Computed values

According to PBE0-D3(BJ)//ωB97X-D3(BJ), the gas-phase dissociative ionization e⁻ + Hf(MeCp)(NMe2) → Hf(NMe2) + MeCp⁺ + 2 e⁻ (remark: not checked against measurements; a ground state's spin is unsure) has a thermochemical reaction threshold ΔE(0 K) of 12.00 eV.
At the r2SCAN meta-GGA level, Mg-doped Σ5 (210)[001] symmetric tilt grain boundary in fcc Ir (solute in place of Ir, solute density per area 1.21 nm⁻²) shows a d_min(Mg-Ir) of 2.85 Å, a q_Bader(Mg solute) of 1.65 e and a GB expansion along the plane normal, referenced to the clean GB of 0.03 Å.
According to r2SCAN+rVV10, the etch step (*Si)2(*SiH)Si(OH) + HF(g) → (*Si)(*SiH)SiF(OH) + *SiH (HF breaking the Si-Si back bond) on Si(100)-(2×1), with one OH and one H on each dimer, and every OH on the same side of the row (1.18 nm² cell) has a r(Si-F) at the TS, bond formed of 2.56 Å, a r(Si-H) at the TS, bond formed of 1.63 Å, a F-H separation at the saddle point (bond broken in the reaction) of 1.62 Å, a Si-Si interatomic distance at the saddle point, a bond the reaction breaks of 2.76 Å and a lower bound on the imaginary-mode wavenumber of the transition state of 366 cm-1.
According to r2SCAN on r2SCAN+rVV10 geometries, a surface O atom (bonded to Ga, and to Mo of the adsorbate; 0.3 Å above the adsorbate-free surface's top heavy atom) beside reacted MoO2Cl2 (split into ClMoO2 (on Ga and O) and Cl (on Zn)) on bare, unpassivated amorphous InGaZnO4 (areal coverage of 0.86 per square nanometer) (remark: one small patch, and a learned potential made the glass; other products may be lower) has a ground-state Bader charge of O of -1.02 e.
At the transition-state theory on r2SCAN+rVV10 level, the reaction MoCl5 → MoCl5* (between the inhibitors) at a full inhibitor layer of 1-hexyne (bound by BuCCH → C6H9* + ½ H2; 5.6 per nm²) on TiN (100), bare (cell footprint 1.78 nm², gas pressure set to 10 Pa) (remark: not checked against measurements; from a constrained structure, not a true saddle; other bonds change too; the adsorbed precursor is ionized, so this holds only at about one per cell; the inhibitors move aside, over an unknown barrier; the product can fall back, so it assumes a further step that takes 1 s; the top may be a constrained point on the way into the layer; with estimated vibrations) shows a log10(net TOF / s⁻¹) at 250 °C, without competing reactions of 1.7, a log10(net TOF / s⁻¹) at 400 °C, without competing reactions of 1.1 and a log10(net TOF / s⁻¹) at 550 °C, without competing reactions of -0.5.
According to r2SCAN meta-GGA, an In atom (with a share of the trapped electrons; neighbours O at 2.10, 2.21, 2.22 and 2.64 Å; nearest metal Zn at 2.60 Å; 1.75 Å from the defect) at an O vacancy holding one H (charge -1; as H on metal; the missing O was bonded to 2 Ga and 1 Zn; nearest metals In at 1.8 Å, Zn at 2.1 Å, Ga at 2.7 Å, In at 3.0 Å and Ga at 3.1 Å) in amorphous In-Ga-Zn-O (In:Ga:Zn = 1:1:2) (remark: such values missed their lab check, which had only other elements; a learned potential made the glass; it may ionize in a larger cell; metals trap two of the electrons, and in HSE06 such forms are almost never as stable as charge +1; the sign means little, as η is near 1) has a ¹¹⁵In C_Q of -306 MHz and an asymmetry η_Q of the quadrupole coupling tensor of 0.96.
According to HSE06 (partly with r2SCAN force constants) + T-matrix and Boltzmann transport, O on C's site in C (Fd-3m) (charge +2, no free-carrier scattering, 1e20 defects/cm³, 300 K, relaxation-time approximation) (remark: the same calculation in r2SCAN missed its lab check on dopants that give free carriers; from a small supercell, whose images affect the defect strongly) has a ν at 50% cumulative κ_L of 6.0 THz and a phonon MFP at 50% thermal conductivity accumulation of 2000 nm.
At the LAK + a wind-force scattering model level, the jump of one solute Mg atom into a neighboring Rh vacancy in Rh (Fm-3m) (2.69 Å jump with fractional vector 0, 0.5, 0.5) (remark: the same calculation in r2SCAN missed its lab check; its sign is often wrong in transition metals) shows an electron-wind coefficient K = Z*_wind ρ for current along the jump (negative for a push along the electron flow) of 23 μΩ-cm.
According to vdW-DF2, the SiI4 adsorption complex on clean Cu(111) (coverage 1.14 per nm², reacted: split into SiI (on Cu) and 3 × I (on Cu), 3 I-Si bonds opened) has a min. d(Si–Cu), adsorbate Si to surface Cu of 2.31 Å.
According to transition-state theory on r2SCAN+rVV10, one NH3 molecule in glassy SiO2 (single-cell bottleneck in a ring containing 9 silicon and 9 oxygen atoms, center-to-nearest-atom distance 2.17 Å in the pristine glass, closest approach 2.05 Å between H and O) (remark: not checked against measurements; a learned potential made the glass; uncertain by an order of magnitude or more; a real film may be far more permeable) has a log_10 of the 200 °C dilute-gas permeability through that cell, expressed in mol s⁻¹ m⁻¹ Pa⁻¹ of -19.1, a log_10 of the 400 °C dilute-gas permeability through that cell, expressed in mol s⁻¹ m⁻¹ Pa⁻¹ of -18.1 and a log_10 of the 900 °C dilute-gas permeability through that cell, expressed in mol s⁻¹ m⁻¹ Pa⁻¹ of -16.9.
According to r2SCAN meta-GGA, an O atom (bonded to 3 Ga; 2.95 Å from the defect) at an O vacancy holding two H (charge +2; as one H on metal and a hydroxyl; the missing O was bonded to 3 Ga; nearest metals Ga at 1.8 Å, Ga at 1.8 Å, Ga at 2.6 Å, Ga at 3.1 Å and Ga at 3.5 Å) in non-crystalline Ga2O3 (remark: such values missed their lab check; a learned potential made the glass) has a ¹⁷O quadrupolar coupling constant C_Q of 4.93 MHz and an asymmetry η_Q of the quadrupole coupling tensor of 0.68.
At the PBEsol on r2SCAN geometries level, Ga substituting for Al at the (110) antiphase boundary in RuAl (Pm-3m) (R = 1/2[1-11], after in-plane sliding away from the ideal structure) (remark: not checked against measurements) shows a ΔE_seg (site adjacent to the fault plane, nearest position, negative = segregation favored) of -0.061 eV.
At the ωB97M-V//ωB97X-D3(BJ) level, gaseous HfHF2 (name: difluorohydridohafnium) shows a proportion of Hf 5d character in the extra electron's orbital in the optimised anion structure of 48 %, a proportion of Hf 6s character in the extra electron's orbital in the optimised anion structure of 44 %, an added-electron orbital character not attributable to occupied free-atom shells (geometry-optimized anion) of 6 % and a root-mean-square (RMS) radius of the orbital occupied by the extra electron in the geometry-optimized anion of 2.1 Å.
According to B2GP-PLYP-D3(BJ)//ωB97X-D3(BJ), the gas-phase ion-pair formation e⁻ + Ga(C5Me5) → Ga⁺ + C5Me5⁻ + e⁻ (remark: not checked against measurements) has a thermochemical reaction threshold ΔE(0 K) of 8.18 eV.
At the harmonic transition-state theory on r2SCAN+rVV10//rev-vdW-DF2 level, H atom transfer from adsorbed SiH2Cl to the Si-terminated (112) surface of tetragonal WSi2, leaving SiHCl* (remark: the same calculation in rev-vdW-DF2 missed its lab check on barriers) shows a log₁₀ of the forward rate constant k_f (s⁻¹) at 200 °C of 6.4, a log₁₀ of the forward rate constant k_f (s⁻¹) at 300 °C of 7.3, a log₁₀ of the forward rate constant k_f (s⁻¹) at 400 °C of 8.0 and a log10 of the site-normalized backward rate constant in s⁻¹ at unit coverages, 300 °C of 3.2.
At the HSE06-D3(BJ)//r2SCAN+rVV10 level, MoF6 adsorbed on a full inhibitor layer of (dimethylamino)trimethylsilane (bound by SiMe3(NMe2) + H* → SiC3H9* + C2H7N; 2.7 per nm²), less one molecule per cell, on amorphous Al2O3 with 7.2 OH per nm² (1.11 nm² cell) (remark: not checked against measurements; one patch of a glass that a learned potential made; the slab has a lower form) shows a non-dissociative adsorption energy (negative if bound) of -0.92 eV.
At the RPBE level, 1/4 ML O on Co(0001) (remark: the added element's arrangement is assumed) shows a first moment of the d-projected DOS of top-layer Co, relative to the Fermi level of -1.46 eV.
According to HSE06 hybrid DFT, H_i in GaP (charge 0, spin 1/2, about C3v symmetry, nucleus: Ga with 4 P at 2.37 to 2.63 Å, with the most spin) (remark: this charge is never the stable one; the isotropic part lacks core polarization) has a ⁶⁹Ga principal hyperfine coupling constant (smallest in magnitude) of 1347 MHz, a ⁶⁹Ga A-tensor eigenvalue of intermediate magnitude of 1347 MHz and a gallium-69 hyperfine parameter along the principal axis of strongest coupling of 1545 MHz.
According to r2SCAN + T-matrix and Boltzmann transport, P_Al in AlAs (neutral defects at 1e20 cm⁻³) (remark: this method missed its lab check) has a lattice contribution to thermal conductivity at 300 K including boundary scattering with L_b = 20 nm of 6.58 W/m-K, a lattice contribution to thermal conductivity at 300 K including boundary scattering with L_b = 100 nm of 12.3 W/m-K and a lattice contribution to thermal conductivity at 300 K including boundary scattering with L_b = 1000 nm of 18.5 W/m-K.
According to r2SCAN+rVV10//rev-vdW-DF2, SiCl2N(CH3)2* on Si-terminated NiSi2(111) (remark: the same calculation in rev-vdW-DF2 missed its lab check) has a formation energy, gas references CH4, NH3, SiH4, HCl and H2 of -1.17 eV.
According to ωB97M-V without VV10//ωB97X-D3(BJ), gaseous ZnMe(nPr) (name: methyl(propyl)zinc) (remark: not checked against measurements) has a static isotropic electronic polarizability α_iso of 11.6 Å³.
According to rev-vdW-DF2//r2SCAN+rVV10, gaseous InCl3 (remark: only r2SCAN+rVV10 has a lab check's verdict) has a dimerisation energy per dimer formed, with bound dimers negative of -1.16 eV.
At the scalar-relativistic CCSD(T) level, an isolated pair of neutral C and Re atoms (lowest electronic state found, relative to the separate atoms) (remark: not checked against measurements; lacks spin-orbit coupling, which matters here) shows a potential energy of interaction with the atoms 1.4 Å apart of -1.935 eV and a potential energy of interaction with the atoms 1.5 Å apart of -4.093 eV.
According to r2SCAN-D4//ωB97X-D3(BJ), the formation of the GaFBr⁺/F⁻ ion pair in electron collisions with free GaF2Br molecules (remark: not checked against measurements) has a thermochemical reaction threshold ΔE(0 K) of 10.32 eV.